[ωB97M-V//r²SCAN+rVV10] a-HfO2 slab with 6.7 surface OH per nm², WF6 adsorbed, supercell area of 1.19 nm² (remark: not checked against measurements; includes a rearrangement of the surface; one patch of a glass that a learned potential made): ΔE_ads for the molecularly adsorbed state (negative = stable) = -2.49 eV
[rev-vdW-DF2//r²SCAN+rVV10] bare TiSi2(001) in the C54 phase, tricarbonyl(trimethylenemethane)ruthenium adsorbed on a full inhibitor layer of butylphosphonic acid (bound by BuPO3H2 → PC4H10O3* + H*; 3.8 per nm²), less one molecule per cell,, supercell area of 1.57 nm² (remark: not checked against measurements; the slab has a lower form): ΔE_ads for the molecularly adsorbed state (negative = stable) = -0.65 eV
[r²SCAN+rVV10] wurtzite CoO(0001) with 5.7 bridging OH per nm² (a model of cobalt's native oxide), tetrakis(dimethylamido)hafnium adsorbed on a full inhibitor layer of butanethiol (bound by BuSH + OH* → C4H9S* + H2O; 5.7 per nm²), less one molecule per cell,, 1.40 nm² cell (remark: not checked against measurements): ΔE_ads for the molecularly adsorbed state (negative = stable) = -0.57 eV
[rev-vdW-DF2//r²SCAN+rVV10] amorphous SiO2 with 4.1 OH per nm², bis(ethylcyclopentadienyl)ruthenium adsorbed on a full inhibitor layer of trimethoxy(propyl)silane (bound by Si(nPr)(OMe)3 + H* → SiC5H13O2* + CH4O; 2.8 per nm²), less one molecule per cell,, 1.45 nm² cell (remark: not checked against measurements; one patch of a glass that a learned potential made; the slab has a lower form): ΔE_ads for the molecularly adsorbed state (negative = stable) = -0.75 eV
[HSE06-D3(BJ)//r²SCAN+rVV10] Cu2O(100) surface bearing 5.6 bridging OH groups per nm², representing the native oxide of copper, MoCl5 adsorbed on a full inhibitor layer of butanethiol (bound by BuSH + OH* → C4H9S* + H2O; 5.6 per nm²), less one molecule per cell,, supercell area of 1.43 nm² (remark: not checked against measurements; its electronic state is in doubt): ΔE_ads for the molecularly adsorbed state (negative = stable) = -1.62 eV
[rev-vdW-DF2//r²SCAN+rVV10] bare TiN(100), RuO4 adsorbed on a full inhibitor layer of benzotriazole (bound by benzotriazole → C6H4N3* + ½ H2; 5.0 per nm²), 1.78 nm² cell (remark: not checked against measurements; it binds more strongly between the inhibitors; the adsorbed precursor is ionized, so this holds only at about one per cell): ΔE_ads for the molecularly adsorbed state (negative = stable) = -0.66 eV
[r²SCAN+rVV10] bare Ru(0001) slab, tetrakis(dimethylamido)hafnium adsorbed on a full inhibitor layer of butylphosphonic acid (bound by BuPO3H2 → PC4H10O3* + ½ H2; 5.7 per nm²), supercell area of 1.57 nm² (remark: not checked against measurements; the reference layer relaxed to a lower form): ΔE_ads for the molecularly adsorbed state (negative = stable) = -0.67 eV
[r²SCAN+rVV10] β-Si3N4(0001) with 6.0 OH/nm² and 6.0 NH/nm², MoF6 adsorbed, supercell area of 1.50 nm² (remark: not checked against measurements; includes a surface proton's move; the slab has a lower form): ΔE_ads for the molecularly adsorbed state (negative = stable) = -0.77 eV